[r2SCAN+rVV10] Se2S(010) surface (C2, no. 5) (remark: may be polar): γ_surf = 0.22 J m-2
[DFT-r2SCAN] Sr3Pt2(10-11) surface (R-3, no. 148): γ_surf = 0.55 J m-2
[r2SCAN+rVV10] CsSb (Cmcm), (010) surface: γ_surf = 0.16 J m-2
[DFT-r2SCAN] ScHf8TiN12(10-2) surface (P-1, no. 2): γ_surf = 1.87 J m-2